Within PET-MAD-S 1.6 (machine-learned potential), Hg4SeTe3 (space group I-42m) is found to have a volume of 34.1 Å³ per atom.
Within WC, hexagonal CdGa2SnO6 (space group P-6m2) (remark: doubtful: it includes the strain energy of another functional's geometry) is found to have a formation energy of -1.25 eV per atom.
orthorhombic Mg2Cd3Hg3Se8 (space group P222) was studied in vdW-DF-cx, where its hole mass (harmonic mean over directions) equals 0.159 m_e.
Within rVV10, monoclinic TeMoO6 (space group P2_1/m) (keeping the WMoO6 lattice) is found to have a mean distance to the nearest neighbour of 1.842 Å and a mean distance from the Te site to its 5 nearest neighbours of 1.965 Å.
monoclinic Cs2FeAs2O7 (space group Cc) was studied in PBE+U, where its lattice constant a equals 7.879 Å, its lattice constant b equals 13.79 Å, its lattice constant c equals 10.50 Å and its β of the conventional cell equals 111.1 °.
Within mBJ, Sc3TaO7 (space group Cmmm) (remark: doubtful) is found to have a mean electron effective mass of 0.92 electron masses.
TaWMo2C4 (space group P-6m2) was studied in PET-MAD-S 1.6 (machine-learned potential), where its formation energy equals -0.14 eV per atom.
Within PET-OMat-S (machine-learned potential), rhombohedral AlInGa2S6 (space group R3) ((0001) in-plane biaxial strain of +1.2%) is found to have a volume of 19.8 Å³ per atom.